B-doped Σ17(530)[001] symmetric tilt grain boundary in bcc W, 1.14 solutes per nm² of boundary / GGA-PBEsol (remark: the same calculation in r2SCAN missed its lab check) / minimum segregation energy over all sites, relative to the most stable bulk W site (negative if bound) -3.86 eV